formula	space group	system	theory	remark	result
Y3PO3	P-1	F substituting for O (site 3 of 3), 1 in 12	r2SCAN+D3(BJ)-ATM	-	calculated widest gap near the Fermi level 1.293 eV; calculated gap between filled and empty levels 0.178 eV
YTlSSe	P63mc	P substituting for S, 1 in 8	HSE	doubtful: the run may have ended in a false, metastable or unconverged electronic or spin state	calculated widest gap near the Fermi level 1.646 eV; calculated gap between filled and empty levels 0.000 eV; net spin moment of the cell 0.500 μB; largest spin moment on one atom 0.126 μB